{"compound": "TaTiW₂", "space_group": "Pmmm", "system": "3 + 3 superlattice", "method": "PET-MAD-S 1.6 (machine-learned potential)", "formation energy [eV/atom]": -0.03}
{"compound": "TaPd", "space_group": "P4/nmm", "method": "HSE06", "formation energy [eV/atom]": -0.50}
{"compound": "Zr₂PtCo₃Si₂Ge₂", "space_group": "Pmm2", "system": "1 + 1 superlattice", "method": "MS0", "remark": "doubtful: it includes the strain energy of another functional's geometry", "formation energy [eV/atom]": -0.70}
{"compound": "LaTaO4", "space_group": "Cmc21", "method": "HSE06", "formation energy [eV/atom]": -3.40}
{"compound": "Ca₂LuGeN", "space_group": "P4/mmm", "method": "BLYP", "volume [Å³/atom]": 21.7}
{"compound": "Mg₂PtCu₃", "space_group": "R3̄m", "method": "MACE-MPA-0 (machine-learned potential)", "volume [Å³/atom]": 15.1}
{"compound": "BaLaLuO₂", "space_group": "P4/mmm", "system": "1 + 1 superlattice", "method": "HSE06", "remark": "doubtful: it includes the strain energy of another functional's geometry", "formation energy [eV/atom]": -2.37}
{"compound": "MgZnS2", "space_group": "P3m1", "system": "3 + 3 superlattice", "method": "CHGNet 0.3.0 (machine-learned potential)", "volume [Å³/atom]": 21.6}